We ran HSE06 on r²SCAN+rVV10 geometries on a free-standing (101) film of 8 cation layers cut from polar orthorhombic (Pca21) ZrO2 (polar axis c, at +1.5% biaxial strain, bare) (remark: not checked against measurements; includes the effect of the field from its faces' net charge; it may have no barrier to the lower form; only metastable) and found that its slab excess energy over the equally strained bulk, divided by the combined area of both faces is 1.706 J m⁻² and its energy difference ΔE relative to the undeformed monoclinic (P21/c) bulk crystal is 590.1 meV per cation.
When the reaction 2 RuCl4(g) + 7/2 Si2H6(g) → Ru2Si3(s) + 4 SiCl2(g) + 21/2 H2(g) is calculated with CCSD(T) with measured sublimation enthalpies and rev-vdW-DF2's formation energy of the solid, the ΔH(298 K) of reaction is -10.41 eV.
We ran HSE06 on r²SCAN geometries on an In atom (with a share of the trapped electrons; neighbours O at 2.10, 2.20, 2.20 and 2.41 Å; nearest metal Zn at 2.58 Å; 4.55 Å from the defect) at interstitial H (charge -1; as a hydroxyl; nearest metals Zn at 2.4 Å, Zn at 2.5 Å, Zn at 2.7 Å, In at 3.2 Å and Ga at 3.3 Å) in low-density amorphous structure of InGaZnO₄ at 5.53 grams per cubic centimetre (remark: such values missed their lab check, which had only other elements; a learned potential made the glass; it may ionize in a larger cell; metals trap two of the electrons, and in HSE06 such forms are almost never as stable as charge +1; includes a lasting rearrangement of the glass) and found that its indium-115 quadrupolar coupling C_Q is -281 MHz and its quadrupolar asymmetry parameter ηQ is 0.78.
When the surface reaction SiCl₂I₂(ads) → SiClI₂(ads) + Cl(ads) on C49-TiSi₂(021) with Si termination (lattice parameters a < c < b) is calculated with rev-vdW-DF2 (remark: a lower path, on which other bonds change too, may exist), the Cl-Si bond length in the transition state (breaking bond) is 2.29 angstrom, the magnitude of the imaginary vibrational wavenumber at the saddle point, slab kept rigid is 68 cm-1, the transition-state net Bader charge of the adsorbate is -0.36 e and the change in forward activation energy on including zero-point energy is -0.01 eV.
We ran RPBE-D3//r²SCAN+rVV10 on SiH3(NMe2) adsorbed on a free monolayer of MoS2 (coverage 0.72 per nm², intact) (remark: not checked against measurements) and found that its energy of adsorption, negative when adsorption is favorable is -0.50 eV.
We ran HSE06 on r²SCAN geometries on an O atom (of a hydroxyl; neighbours In at 2.15 Å (which has 5 O), In at 2.17 Å (6 O), In at 2.35 Å (5 O); H at 0.986 Å; 0.99 Å from the defect) at interstitial H (charge -1; as a hydroxyl; nearest metals In at 2.4 Å, In at 2.5 Å, In at 2.6 Å, In at 2.7 Å and In at 2.9 Å) in amorphous In-Ga-Zn oxide (In:Ga:Zn = 10:1:1) (remark: such values missed their lab check; a learned potential made the glass; the structure isn't a minimum in HSE06; it may ionize in a larger cell; metals trap two of the electrons, and in HSE06 such forms are almost never as stable as charge +1; includes a lasting rearrangement of the glass) and found that its ¹⁷O C_Q is -5.21 MHz and its quadrupolar asymmetry parameter ηQ is 0.35.
We ran transition-state theory on rev-vdW-DF2//r²SCAN+rVV10 on the reaction [C2H5O]* + Hf(NMe2)4 → NMe2* + [C2H5O]Hf(NMe2)3 (Hf(NMe2)4 = tetrakis(dimethylamido)hafnium) at a full inhibitor layer of ethanol (bound by EtOH → C2H5O* + ½ H2; 5.7 per nm²) on Ru(0001) (clean surface) (1.57 nm² supercell, gas pressure 10 Pa) (remark: not checked against measurements; from a constrained structure, not a true saddle; the separated products may be too high; the top may be a constrained point on the way into the layer; with estimated vibrations) and found that its log10(net TOF / s⁻¹) at 150 °C, without competing reactions is -22.5, its log10(net TOF / s⁻¹) at 250 °C, without competing reactions is -19.4 and its log10(net TOF / s⁻¹) at 350 °C, without competing reactions is -17.3.
We ran r²SCAN+rVV10 with PBEsol's Born charges and ε∞ on an anatase TiO₂ supercell of 8 formula units with 1 Ti replaced by In and 1 Li added interstitially (lowest-energy configuration found, relaxed at zero stress, space group Cm, ideal anatase axes a ≤ b, single domain, clamped, 0 K) (remark: this method missed its lab check; functionals disagree over twofold along one direction; the cell is polar, so this may be a frozen ferroelectric's response) and found that its min. principal dielectric constant (static) is 24.0, its intermediate principal static dielectric constant is 57.4 and its highest principal value of the static permittivity tensor is 124.